{"formula": "SnP2N4", "sg": "Cmm2", "case": "(310) surface plane", "xc": "r2SCAN+rVV10", "remark": "may be polar", "surface energy [J/m²]": 1.69}
{"formula": "Ni4Zn2AlGe", "sg": "R-3m", "case": "(11-20) surface plane, no spin", "xc": "DFT (r2SCAN)", "surface energy [J/m²]": 1.44}